DFT results

DFT-LDA predicts that NiTi3S6 (space group P-31c, #163) has a mean density of states in a window of roughly ±0.4 eV centred on E_F of 0.465 states/eV per atom. r2SCAN meta-GGA predicts that a neutral W vacancy in TiNbW2Al12 (space group Pmmm) (32-atom cell) has a mean density of states in a window of roughly ±0.4 eV centred on E_F of 0.249 states/eV per atom. DFT (PBEsol) gives PtCo4Mo (space group F-43m, #216) a mean density of states in a window of roughly ±0.4 eV centred on E_F of 1.478 states/eV per atom, a spin polarisation near the Fermi level of -43.89 % and a highest spin moment of any atom of 0.752 Bohr magnetons. DFT-LDA gives a neutral interstitial B atom (B_i) in Y8Ge3TeSe4 (space group R-3m, #166) (32 atoms per supercell) a mean density of states in a window of roughly ±0.4 eV centred on E_F of 0.306 states/eV per atom.